With DFT (LDA), we obtain for Pb4Te3S (Pm-3m) (remark: doubtful: the cell and its end members may not have kept one structure) a ΔH_mix relative to PbS (Fm-3m) and PbTe (Fm-3m) of 61.50 meV atom⁻¹.